Experimentally, Ga (Cmce) has a mean surface energy of 0.77 J/m² (293 K). Within GGA-PBEsol, the (100) surface of Ga (Fm-3m) is found to have an E_surf of 0.6 J m⁻².

Within r²SCAN, the Zr5Al3N (21-31) surface (P6_3/mcm, hexagonal) is found to have an E_surf of 1.9 J m⁻².

CaIn7 (Fm-3m) was studied in linear response in r2SCAN, where its electron-phonon coupling strength equals 1.13.

Within r2SCAN+U, LiNi4O8 (C2/m, monoclinic) is found to have an enthalpy of formation of -1.0 eV per atom.

MnFe2Co3 (P4/mmm, tetragonal) was studied in r²SCAN, where its middle principal plasma frequency normalised by the highest equals 0.94, its solar absorption efficiency of a flat surface equals 42 %, its T_vis (daylight, 10 nm thick film) equals 20 %, its plasmonic FOM (−Re ε/Im ε) at 633 nm equals 0.00, its reflectance R at λ = 633 nm equals 55 % and its absolute reflectance anisotropy between polarizations at 633 nm equals 0 points.

chalcopyrite copper thiogallate was studied in r²SCAN, where its max. principal κL (300 K, BTE, r2SCAN) equals 12.00 W/m-K.

Y2Cu2Sn (Cmmm, orthorhombic) was studied in r2SCAN, from the Fermi surface, where its direction-averaged plasma frequency equals 4.17 eV.

Within r²SCAN, Sc2ZnS (P6_3/mmc, hexagonal) is found to have a theoretical Eg of 0.0 eV.

Within r²SCAN, ZrTiC (Imma, orthorhombic) is found to have a total magnetic moment per atom of 0.0 μB per atom.

the Ba5Bi2O2 (1 1 0) surface (Cc, monoclinic) was studied in r2SCAN+rVV10, where its E_surf equals 0.6 J m⁻².

Fe8Al2Si (R-3m, rhombohedral) was studied in r²SCAN, where its crystal density equals 6.78 g/cm³, its decomposition energy (negative if stable) equals 14 meV atom⁻¹, its cohesive energy per atom equals 4.67 eV per atom and its density of states at the Fermi energy equals 0.63 per eV per atom.

Within r²SCAN, AgMgGaTe3 (C222_1, orthorhombic) (carriers: holes, per-atom: 0.1) is found to have a r2SCAN-calculated critical temperature for superconductivity at a hole doping level of 0.1 per atom of 0.3 K, a superconducting critical temperature Tc at a hole doping of 0.1 per atom (anisotropic theory, r2SCAN) of 0.3 K, a r2SCAN electron-phonon coupling constant λ at a doping of 0.1 holes per atom of 0.43 and an ω_log (r2SCAN, 0.1 holes/atom) of 5.8 meV.

La3GaO (Pm-3m) was studied in r2SCAN+rVV10, where its modulus of rigidity (G) equals 40 GPa and its Young's modulus (Y) equals 102 GPa.

Cs2P3 (Fmmm) was studied in HSEsol, where its optical dielectric constant equals 4.49, its min ω_opt(Γ) equals 21 cm-1 and its top of the phonon spectrum at Γ with the LO–TO correction applied equals 545 cm-1.

V4O7 (P-1) was studied in HSE (remark: without scattering by spins), where its lattice thermal conductivity κa at 300 K (Boltzmann transport, HSE06 hybrid functional) equals 11.60 W/m-K, its HSE06-BTE κl ∥ b at 300 K equals 11.67 W/m-K, its c-axis κl at T = 300 K obtained by solving the BTE at the HSE06 level equals 12.21 W/m-K, its mean phonon thermal conductivity κph at 300 K for isotopically pure material (Boltzmann transport, HSE06) equals 12.06 W/m-K and its maximum directional lattice thermal conductivity κ_lat at T = 300 K (BTE with HSE06 force constants) equals 13.84 W/m-K.

Within r2SCAN+rVV10, a (1 0 1)-oriented surface of roquesite (copper indium disulfide) is found to have an E_surf of 0.7 J m⁻².